Computed values

When PdCu4Al4Sn (space group Cm, No. 8) is calculated with PET-OMat-S (machine-learned potential), the bulk modulus is 104 GPa.